Simulation summary

r2SCAN+rVV10 predicts that an N atom (bonded to N) of intact adsorbed N2 on surface-fluorinated monoclinic HfO₂(001) bearing 7.6 bridging fluorine atoms per square nanometer (θ = 0.95 nm⁻²) (remark: one of several forms of this termination; the surface is metastable, as it has a lower form) has a length of the N–N bond of 1.09 Å and a vertical distance above the highest heavy atom of the adsorbate-free surface of 2.2 Å.